- 4H-tin(IV) sulfide: PBE+D3(BJ) lattice constant a 3.666 Å, lattice constant c 11.64 Å, density 4.483 g/cm³, mean distance to the nearest neighbour 2.582 Å, mean spacing of the layers 5.818 Å [measured: a = 3.65, c = 11.8 Å (berndtite-4H); SnS2 (P-3m1): density 4.5 g/cm³ (288 to 298 K)]
- GeSi2N4 (I-42d, #122), Se on the N site (SeN), site fraction 1/16: PBE lattice constant a 6.685 Å, lattice constant c 6.895 Å, mean distance from the doped site to its 3 nearest neighbours 2.306 Å, change in volume per atom 6.390 %
- VTiCN (R3m): LDA lattice constant a 2.923 Å, lattice constant c 14.38 Å, density 5.845 g/cm³, mean distance to the nearest neighbour 2.055 Å, shortest distance between two atoms 2.033 Å
- NbTiSi4 (F222, #22): PBEsol lattice constant a 4.782 Å, lattice constant b 8.251 Å, lattice constant c 8.593 Å, density 4.958 g/cm³, mean distance to the nearest neighbour 2.538 Å, shortest distance between two atoms 2.521 Å